Au$_{4}$Sr$_{3}$ (R-3)
functional: GGA-PBEsol
net moment: 0.00 μB per atom

Hf$_{2}$PbO$_{5}$ (Amm2)
functional: HSE06
net moment: 0.00 μB per atom

3R-zirconium dichloride (R3m)
functional: HSE06+D3
net moment: 0.00 μB per atom

CdMgBaAs$_{2}$ (P3m1)
functional: r²SCAN
net moment: 0.00 μB per atom

Be$_{4}$CuAs$_{3}$ (Ibca)
functional: r²SCAN
net moment: 0.00 μB per atom

ordered Cs$_{0.5}$Rb$_{0.5}$SnBi (P-6m2)
functional: r²SCAN+rVV10
net moment: 0.00 μB per atom

PdRb$_{2}$C$_{2}$ (P-31m)
functional: r²SCAN+rVV10
net moment: 0.00 μB per atom

Ni$_{2}$BH (I4/mcm)
functional: r²SCAN
net moment: 0.00 μB per atom

Cs3In4Sb4 (I4/mmm)
functional: r²SCAN+rVV10
net moment: 0.00 μB per atom

CoHgO$_{2}$ (P2/m)
functional: r²SCAN+U
net moment: 0.00 μB per atom

CuNb$_{3}$B$_{4}$ (Pmmm)
functional: r²SCAN
net moment: 0.00 μB per atom

Bi2TeI (R-3m)
functional: optB86b-vdW
net moment: 0.00 μB per atom

GaRbCs$_{2}$F$_{6}$ (Fm-3m)
functional: r²SCAN
net moment: 0.00 μB per atom

HfHg$_{3}$Cl$_{6}$ (P-1)
functional: HSE06+D3
net moment: 0.00 μB per atom

AlCuAsI (R3m)
functional: HSE06
net moment: 0.00 μB per atom

AcNi (P63/mmc)
functional: GGA-PBEsol
net moment: 0.00 μB per atom

Be$_{2}$ScP$_{2}$ (P-3m1)
functional: GGA-PBE
net moment: 0.00 μB per atom

Pd$_{2}$BaP$_{2}$ (I4/mmm)
functional: r²SCAN
net moment: 0.00 μB per atom

Ti$_{3}$LiN$_{4}$ (R-3m)
functional: r²SCAN
net moment: 0.00 μB per atom

VBr$_{3}$ (vanadium(III) bromide) (R-3)
functional: r²SCAN+rVV10
net moment: 0.00 μB per atom

SnPd$_{2}$Li$_{2}$ (R3m)
functional: r²SCAN
net moment: 0.00 μB per atom

In$_{2}$Ca (P6$_{3}$/mmc)
functional: r²SCAN+rVV10
net moment: 0.00 μB per atom

Rb6OSe2 (P-3m1)
functional: r²SCAN+rVV10
net moment: 0.00 μB per atom

Na2PdZnH6 (Fm-3m)
functional: GGA-PBEsol
net moment: 0.00 μB per atom